[rev-vdW-DF2] surface reaction cyclo[CH(SiH3)CHCHCHCH](ads) → Cp(ads) + SiH3(ads) on Si-terminated HfSi(210) (b < c < a setting): Si–C distance in the transition state, breaking bond = 2.76 Å, imaginary frequency of the transition state (magnitude, rigid slab) = 122 1/cm, transition-state net Bader charge of the adsorbate = -0.84 e, ZPVE correction to the forward barrier height = -0.05 eV